Computed values

Crystal & Space group & Case & Functional & Spin contribution to the Sm magnetic moment [μB] \\
\hline
rock-salt SmTe & Fm$\bar{3}$m, no. 225 & 4f electrons in the valence & PBE & 5.77 \\